formula	case	method	remark	result
InP(110) surface carrying 5.4 adsorbed chlorine atoms per nm², with no adsorbates beforehand	reaction Cl(g) → Cl(surface), 1.47 nm² supercell	HSE06//r²SCAN+rVV10	r2SCAN+rVV10 missed its lab check on metals; a rebuilt layer, which a real surface needn't reach	coverage-averaged reaction energy, 0 → this coverage -3.03 eV
θ-CuAl2 (101)[010] STGB containing Ni substituted for Al	GB solute coverage = 1.08 atoms nm⁻²	LAK + Landauer transport	the same calculation in r2SCAN missed its lab check on pure metals' clean boundaries; a lower structure of the clean boundary exists; may not be converged	solute-induced increase in specific grain boundary resistance -0.019 fΩ m²; specific resistance (resistance × area) 0.658 fΩ m²; average electron reflection coefficient 38.6 %; areal Landauer conductance 0.5872 ×10¹⁵ S/m²